DFT results

[PBE0-D3(BJ)/SMD//B3LYP-D4 with no outer waters] aqueous conversion of [Bi(C2H3O2)2(H2O)5]⁺ (distorted dodecahedral, singlet, ligand bound by 3 carboxyl O) to [Bi(C2H3O2)2(H2O)4]⁺ (dodecahedral, singlet, ligand bound by 4 carboxyl O), balanced by liquid water; ligand, in any protonation state: acetate (remark: not checked against measurements): standard Gibbs free energy change at 25 °C = -12.3 kJ mol⁻¹